Calculated properties

rev-vdW-DF2 run on CH3(ads) on tetragonal WSi2(112), Si termination, 1.24 nm² cell (remark: not checked against measurements; the surface itself rearranges) finished: mean adsorption energy per adsorbate at 6.4 per nm² (negative values mean binding) = -2.47 eV, mean adsorption energy per adsorbate at 8.0 per nm² (negative values mean binding) = -2.27 eV, mean adsorption energy per adsorbate at 9.6 per nm² (negative values mean binding) = -2.09 eV
r2SCAN on r2SCAN+rVV10 geometries run on Ti-site Mn dopant–oxygen vacancy complex at the 180° (100) domain wall in tetragonal PbTiO3, with a and b clamped to SrTiO3, charge 0, defect at (0.5, 0.5, 0.5) and (0.5, 0.5, 0) of the non-polar parent's cell, one defect per 65 Å² of wall (remark: not checked against measurements; the defect partly reverses its neighbours; the wall slides freely from some places; the wall is held partway through a step, so it depends on the defects' spacing) finished: energy of attraction between the defect and the domain wall (negative if they repel) = 0.058 eV
transition-state theory on r2SCAN+rVV10 run on HfO2 (amorphous, bare surface), tetrakis(ethylmethylamido)hafnium adsorbed, 1.19 nm² cell (remark: crowded by its periodic images; one patch of a glass that a learned potential made; the adsorbed molecule has a nearly broken bond) finished: Arrhenius E_des for intact molecular desorption at 250 °C = 3.59 eV, log10 of the desorption prefactor of the molecularly adsorbed species in s⁻¹ at 250 °C = 22.3, decadic logarithm of the molecular desorption rate constant in s⁻¹ at 150 °C = -20.5, decadic logarithm of the molecular desorption rate constant in s⁻¹ at 250 °C = -12.3, decadic logarithm of the molecular desorption rate constant in s⁻¹ at 350 °C = -6.8, decadic logarithm of the molecular desorption rate constant in s⁻¹ at 450 °C = -2.8
harmonic transition-state theory on optB88-vdW//rev-vdW-DF2 run on CH3CH2OH* + F* → CH3CH2O* + HF* on Ir(111) (11.6 F/nm² precoverage), 1.03 nm² cell (remark: the same calculation in rev-vdW-DF2 missed its lab check on clean surfaces' barriers; only an estimate, as no saddle converged; may be too fast, as any rise to the separated fragments isn't counted) finished: log10 of the forward rate constant in s⁻¹ at 200 °C, per site at unit coverages = 10.0, log10 of the forward rate constant in s⁻¹ at 300 °C, per site at unit coverages = 10.6, log10 of the forward rate constant in s⁻¹ at 400 °C, per site at unit coverages = 11.0
r2SCAN meta-GGA run on cubic indium arsenide (InAs) [F-43m], in tension along [110], other stresses relaxed finished: true tensile stress at 15% strain = 7.97 GPa, true tensile stress at 17.5% strain = 8.62 GPa, true tensile stress at 20% strain = 9.10 GPa, true tensile stress at 22.5% strain = 9.32 GPa, true tensile stress at 25% strain = 9.26 GPa, true tensile stress at 27.5% strain = 8.67 GPa
scalar-relativistic r2SCAN run on isolated Cr⁰–Zr⁰ atom pair, lowest electronic state found, relative to the separate atoms (remark: not checked against measurements; r2SCAN's free Zr atom has a configuration that isn't the lowest in CCSD(T)) finished: energy relative to the separated atoms at R = 0.9 Å = 171.9 eV, energy relative to the separated atoms at R = 1 Å = 100.8 eV, energy relative to the separated atoms at R = 1.1 Å = 59.63 eV, energy relative to the separated atoms at R = 1.2 Å = 34.85 eV, energy relative to the separated atoms at R = 1.3 Å = 19.70 eV, energy relative to the separated atoms at R = 1.4 Å = 10.58 eV
HSE06 on r2SCAN geometries run on cubic Ge [Fd-3m], vacant Ge site at the Shockley partial with a 90° angle between line and Burgers vector, Burgers vector 1/6⟨112⟩, line along ⟨110⟩, glide plane (111), core structure: glide set, with the double-period reconstruction, one defect per 16.1 Å of line (remark: not checked against measurements; an electronic state is unsure) finished: most stable charge state at the dislocation core with the Fermi level at mid-gap = -1 e, lowest-formation-energy charge state in the bulk crystal, E_F at midgap = -2 e, (0/-1) transition level above the bulk valence band maximum for the defect at the dislocation core = 0.32 eV, (-1/-2) transition level above the bulk valence band maximum for the defect at the dislocation core = 0.47 eV, bulk defect level (0/-1) above E_v = 0.23 eV, bulk defect level (-1/-2) above E_v = 0.34 eV
HSE06 on r2SCAN geometries run on amorphous InGaZnO4 of low density (4.75 g/cm³), O atom (bonded to 2 In and 1 Zn; 3.55 Å from the defect) at an O vacancy holding two H (charge 0; as two H on metals; the missing O was bonded to 2 In and 1 Zn; nearest metals In at 2.1 Å, In at 2.5 Å, Zn at 2.5 Å, Zn at 2.6 Å and Zn at 3.7 Å) (remark: such values missed their lab check; a learned potential made the glass) finished: ¹⁷O NMR quadrupolar coupling parameter C_Q = 5.71 MHz
ωB97M-V//ωB97X-D3(BJ) run on gaseous MoF5(NCO), name: pentafluoro(isocyanato)molybdenum finished: E(cation, optimized) − E(cation, neutral geometry) = -1.14 eV
a mean-field microkinetic model on r2SCAN+rVV10//rev-vdW-DF2 (worse than guessing on published processes) run on thermal ALD, film: Al3Ti, starting surface: Al3Ti(110), Al-terminated, pulse sequence: Ti(CH3)Cl3, AlH(CH3)2, doses: 10 Pa for 2 s then 100 Pa for 10 s, with 5 s purges (remark: this model missed its lab check; the model has no sink for the precursor's carbon, so any that stays limits growth; saturation is unsure, as dense layers rebuild the surface; growth, off the film's composition, with solid TiC favoured; the co-reactant alone keeps depositing its own metal; not yet steady) finished: net Al growth per cycle at 100 °C = 0.32 atoms/nm², net Ti growth per cycle at 100 °C = 0.43 atoms/nm²
harmonic transition-state theory on r2SCAN+rVV10//rev-vdW-DF2 run on Al(Me-amd)(CH3)2* dissociation into Al(Me-amd)(CH3)* and CH3* on Al/Ni-terminated NiAl(110), Me-amd: N,N'-dimethylacetamidinate (remark: the same calculation in rev-vdW-DF2 missed its lab check on barriers) finished: lg(k_fwd/s⁻¹) at 200 °C = 11.0, lg(k_fwd/s⁻¹) at 300 °C = 11.4, lg(k_fwd/s⁻¹) at 400 °C = 11.7, log10 k_b (s⁻¹ per site, unit coverages) at 300 °C = 8.8, base-10 logarithm of the reactive sticking coefficient at 300 °C = 0.0
RPBE ΔSCF on r2SCAN+rVV10 geometries run on gaseous bis(ethylcyclopentadienyl)magnesium (Mg(EtCp)2), C atom (bonded to 2 H and 2 C; one of 2 alike), isolated molecule (remark: its lab check passed, but lacked some of these elements) finished: vacuum-referenced C 1s core-level binding energy calibrated against one experimental peak = 290.46 eV, XPS chemical shift of C 1s vs. C bonded to 4 H in CH4(g) = -0.38 eV